DFT results

Hf5CN4 (space group I4/m), neutral C-on-N antisite, 30-atom cell, from the pure elements
functional: PET-OMat-S (machine-learned potential)
E_f: 1.3 eV

rhombohedral MoTaS2Se2 (space group R3m), neutral Ta_Mo center, 24-atom supercell, referenced to the pure elements
functional: SevenNet-l3i5 (machine-learned potential)
remark: doubtful: it includes the strain energy of another functional's geometry
E_f: -0.5 eV

tetragonal ZnPdTi2 (space group P4/mmm), neutral Pd_Zn center, (001) biaxial strain ε = +2%, 32-atom cell, relative to the pure elements
functional: PBEsol
E_f: -0.5 eV

monoclinic ordered GeS0.25Se0.75 (space group Pm), neutral Ge_S center, 32-atom supercell, referenced to the pure elements
functional: rVV10
E_f: 2.4 eV

rhombohedral RuSc (space group R-3m), neutral Ru_Sc center, +2% biaxial (111) strain, 32-atom supercell, Sc-rich conditions
functional: SevenNet-0 (machine-learned potential)
E_f: 3.5 eV

TaSi2 (space group P3112), neutral H interstitial, 27-atom cell, Ta-rich
functional: MACE-MPA-0 (machine-learned potential)
E_f: 0.9 eV

orthorhombic W3GeSi5 (space group Fmm2), neutral O_i center, 27-atom supercell, referenced to the pure elements
functional: PBEsol
E_f: 1.6 eV

monoclinic Al2GaPAs2 (space group Cm), neutral v_Al center (next to 2 As and 2 P), 36-atom supercell, referenced to the pure elements
functional: r²SCAN+D4
remark: doubtful: it includes the strain energy of another functional's geometry
E_f: 5.0 eV

Na2FeCoF6 (space group C2/m), neutral Na vacancy, 30-atom cell, from the pure elements
functional: LDA
E_f: 2.5 eV

orthorhombic ordered Hf0.75Zr0.25O2 (space group Pmm2), neutral v_O center (site 4 of 6), 24-atom supercell, referenced to the pure elements
functional: MACE-MPA-0 (machine-learned potential)
E_f: 5.6 eV

cubic ScN (space group Fm-3m), neutral N_i center, 32-atom host supercell, N-rich regime
functional: WC
remark: doubtful: it includes the strain energy of another functional's geometry
E_f: 4.1 eV

cubic ordered Sn0.125Si0.875 (space group P-43m), neutral v_Si center (next to 4 Si), 32-atom host supercell, Si-rich regime
functional: LDA
E_f: 2.6 eV

PbCdSSe (space group R3m), neutral S-on-Se antisite, 28-atom cell, from the pure elements
functional: rev-vdW-DF2
E_f: -0.2 eV

Ga2NP (space group R3m), neutral P-on-N antisite, 28-atom cell, from the pure elements
functional: PBEsol
E_f: -0.4 eV

trigonal AlGa5As6 (space group P3m1), neutral v_Al center, 48-atom supercell, referenced to the pure elements
functional: LDA
remark: doubtful: it includes the strain energy of another functional's geometry
E_f: 3.9 eV

TaS2, neutral v_S center in a sheet, 36-atom host supercell, Ta-rich regime
functional: r2SCAN
remark: doubtful
E_f: 0.3 eV

SbTe2I (space group Pmma), neutral I vacancy, 32-atom cell, from the pure elements
functional: r²SCAN+D3(BJ)
remark: doubtful: it includes the strain energy of another functional's geometry
E_f: 1.9 eV

monoclinic ordered Sn0.5Ge1.5SiN4 (space group Pm), neutral v_Ge center (site 1 of 3), 28-atom supercell, referenced to the pure elements
functional: PBE+D3(BJ)
remark: doubtful: it includes the strain energy of another functional's geometry
E_f: 8.8 eV

cubic ordered Ba0.25Sr0.75 (space group Fm-3m), neutral Ba_Sr center (next to 4 Ba and 4 Sr), 32-atom host supercell, Ba-rich regime
functional: MACE-MPA-0 (machine-learned potential)
E_f: 0.0 eV

TaNbCo4 (space group F-43m), neutral Co-on-Nb antisite, 24-atom cell, from the pure elements
functional: MACE-MPA-0 (machine-learned potential)
E_f: 0.5 eV

orthorhombic ordered W0.75Mo0.25S2 (space group Pmm2), neutral v_W center (site 2 of 3), 24-atom supercell, referenced to the pure elements
functional: PBE+D3(BJ)
E_f: 6.4 eV

Ge2SnSiO8 (space group Immm), neutral O vacancy (next to 1 Ge, 1 Si and 1 Sn), 36-atom cell, from the pure elements
functional: PBEsol
E_f: 4.5 eV

Ga3AlP4 (space group Amm2), neutral P vacancy (next to 1 Al and 3 Ga), 32-atom cell, from the pure elements
functional: r2SCAN
remark: doubtful: it includes the strain energy of another functional's geometry
E_f: 4.2 eV

Sn2SiGe3 (space group P3m1), neutral Si-on-Sn antisite (site 1 of 4), 36-atom cell, from the pure elements
functional: PET-OMat-S (machine-learned potential)
E_f: 0.0 eV

trigonal ZnBeSe2 (space group P3m1), neutral Be_Zn center, 36-atom supercell, referenced to the pure elements
functional: PBE
E_f: -0.3 eV

SnSi4C5 (space group I-4), neutral Sn-on-Si antisite, 30-atom cell, from the pure elements
functional: PBEsol
E_f: 2.7 eV

rhombohedral Al2SrB2O7 (space group R32), neutral v_O center (2-fold site), 36-atom supercell, referenced to the pure elements
functional: revTPSS
remark: doubtful: it includes the strain energy of another functional's geometry
E_f: 5.4 eV

Ge5Si9 (space group C2), neutral Ge vacancy (site 2 of 3), 28-atom cell, Si-rich
functional: r2SCAN
remark: doubtful: it includes the strain energy of another functional's geometry
E_f: 4.4 eV

tetragonal YLaSi (space group I4/mmm), neutral Si_i center, 30-atom supercell, referenced to the pure elements
functional: PET-MAD-S 1.6 (machine-learned potential)
E_f: 0.1 eV

Si-XII, neutral H_i center, 32-atom supercell, referenced to the pure elements
functional: r2SCAN
remark: doubtful: it includes the strain energy of another functional's geometry
E_f: 0.9 eV

triclinic ZnMnO2 (space group P1), neutral v_Zn center (site 1 of 2), 32-atom supercell, referenced to the pure elements
functional: r2SCAN
remark: doubtful: it includes the strain energy of another functional's geometry
E_f: 3.1 eV

rhombohedral ordered In0.5Al0.5P0.5As0.5 (space group R3m), neutral v_As center (next to 3 Al and 1 In), 32-atom supercell, referenced to the pure elements
functional: r2SCAN
E_f: 4.0 eV